Simulation summary

PBE predicts that CaMnO2 in R-3m, no. 166 (remark: not the ground state) has a calculated density of 4.204 g/cc, a nearest-neighbor distance averaged over all atoms of 2.303 angstrom, a cell parameter a of 3.311 angstrom, a lattice parameter c of 15.85 angstrom and a mean bond length between the Ca site and its 6 nearest neighbours of 2.368 angstrom.
LDA predicts that VGe2 in Pnma has an electronic density of states near the Fermi level (within about 0.4 eV) of 0.721 states/eV per atom.
revPBE gives MoCoSi in F-43m, no. 216 (constrained to the HfCoSi lattice) a magnetization M of 0.27 μB/atom.
PBEsol predicts that HfZrTa2O8 in Pm, no. 6 (-1.5% [100] uniaxial strain) has a volume per atom of 10.9 Å^3/atom.
r²SCAN predicts that GeSn2C3 in P3m1, no. 156 (under 8 GPa pressure) has an electronic density of states near the Fermi level (within about 0.2 eV) of 0.236 states/eV per atom.
PET-MAD-S 1.6 (machine-learned potential) gives YSc2N3 in I4/mmm a Hill shear modulus of 142.8 GPa, a polycrystalline Young's modulus (Hill) of 333.3 GPa, a single-crystal elastic constant C11 of 355.7 GPa, a single-crystal elastic constant C12 of 73.04 GPa, a single-crystal elastic constant C13 of 71.80 GPa and a single-crystal elastic constant C33 of 356.7 GPa.
PBEsol gives Nb2O5 in Pmmn, no. 59 an E_f of -2.76 eV per atom. When Nb2O5 (phase not stated) is measured, the formation enthalpy is -455.2 kcal/mol, or -2.82 eV/atom (298 K, combustion calorimetry).
CHGNet 0.3.0 (machine-learned potential) gives wurtzite GaN in P6_3mc, no. 186 a Hill shear modulus of 64.20 GPa, a polycrystalline Young's modulus (Hill) of 176.3 GPa, a single-crystal elastic constant C11 of 320.4 GPa, a single-crystal elastic constant C12 of 203.6 GPa, a single-crystal elastic constant C13 of 177.0 GPa and a single-crystal elastic constant C33 of 328.4 GPa. When GaN (P63mc) is measured, the shear modulus is 121 GPa (hexagonal, Voigt average of measured single-crystal stiffnesses), the Young's modulus is 323 GPa (single crystal, 298 K), the C11 is 390 GPa (wurtzite), the C12 is 145 GPa (298 K), the C13 is 106 GPa (wurtzite, single crystal, bulk) and the C33 is 398 GPa (wurtzite).
PBE+D3(BJ) gives BiNbC2 in P6_3mc, no. 186 a calculated density of 7.426 g/cc, a nearest-neighbor distance averaged over all atoms of 2.125 angstrom, a cell parameter a of 3.446 angstrom and a mean bond length between the Bi site and its 3 nearest neighbours of 2.308 angstrom.
MACE-MPA-0 (machine-learned potential) predicts that Mg4PbSiO8 in F-43m (+3% biaxial strain in the (111) plane) has a volume per atom of 11.6 Å^3/atom.
PBE predicts that a sheet of Sb2SeTe2 (+0.5% biaxial strain in its plane) (remark: without LO-TO splitting) has a maximum zone-center phonon frequency (no LO-TO splitting) of 176 1/cm.
PBEsol predicts that CoRu in Cmcm (remark: doubtful) has a mean Fermi velocity ⟨vF⟩ of 2.510 10⁵ m/s.
PW91 predicts that CsCl-type PbTe has an electronic density of states near the Fermi level (within about 0.2 eV) of 0.602 states/eV per atom and a mean Fermi velocity ⟨vF⟩ of 5.971 10⁵ m/s.
PBEsol gives ordered In0.4Ga0.6N in R3m, no. 160 (under biaxial strain of -2.4% in the (0001) plane) a volume per atom of 12.5 Å^3/atom.
PBEsol gives Mg3Zn4S3Se4 in Imm2, no. 44 (under biaxial strain of -4.5% in the (001) plane) a directional harmonic mean hole mass ⟨1/mh*⟩⁻¹ of 0.427 m_0, an E(ε) − E(0) of 21.53 meV per atom and a ⟨σ∥⟩ (tension positive) of -3.515 GPa.
MACE-MPA-0+D3(BJ) (machine-learned potential) gives antifluorite Li2O (under biaxial strain of +0.8% in the (111) plane) an E(ε) − E(0) of 0.561 meV per atom and a ⟨σ∥⟩ (tension positive) of 1.391 GPa.